Q: What does r2SCAN give for a carbon–germanium defect pair (C<sub>Si</sub>–Ge<sub>Si</sub>) in β-N<sub>4</sub>Si<sub>3</sub> (in the q = 0 charge state)?
A: The N Bader charge (one atom, 0.9 Å from the defect center) is -1.61 e, the N Bader charge (one atom, 1.8 Å from the defect center) is -1.85 e, the q<sub>Bader</sub>(N) averaged over 2 atoms 2.5 Å from the defect center is -2.10 e, the Si Bader charge (one atom, 2.6 Å from the defect center) is 3.10 e, the q<sub>Bader</sub>(N) averaged over 2 atoms 2.6 Å from the defect center is -1.84 e and the q<sub>Bader</sub>(Si) averaged over 2 atoms 3.0 Å from the defect center is 3.10 e.